LaAlSi (P$\bar{6}$m2)
functional: r2SCAN
D$_{calc}$: 4.64 g/cm^3
energy relative to competing phases: 12 meV per atom
density of states at the Fermi level: 0.23 per eV per atom

BaCu$_2$Te$_2$ (Pnma)
functional: HSE06
calculated minimum direct band gap: 1.28 eV

Na$_3$Be$_4$As$_4$ (P$\bar{6}$m2)
functional: PBE
atomic volume: 20.8 Å^3/atom

K7Sr2P (P-3m1)
functional: r2SCAN
D$_{calc}$: 1.25 g/cm^3
energy relative to competing phases: 22 meV per atom
E$_{coh}$: 1.59 eV per atom
density of states at the Fermi level: 0.63 per eV per atom

calcium metaniobate (P$\bar{3}$)
functional: the Bethe-Salpeter equation (on r2SCAN's bands)
Bethe-Salpeter binding energy E$_b$ of the first singlet exciton: 1.070 eV
splitting between the lowest singlet and the lowest bright exciton: 55 meV
E(first non-dark singlet) − E(S$_1$): 55 meV
total oscillator strength of the first bright excitonic transition: 2.71 per nm³
polarization-maximized oscillator strength of the lowest bright excitonic transition: 4.1 per nm³
E(S$_1$) − E(T$_1$): 340.6 meV

ScRhH$_3$ (Cmcm)
functional: r2SCAN
calculated band gap: 0.00 eV

TlFeSe2 (Fdd2)
functional: r2SCAN+rVV10
electron effective mass m*: 2.31 m_e

Li$_2$Bi$_2$SiTe$_5$ (P1)
functional: HSE06
calculated minimum direct band gap: 0.55 eV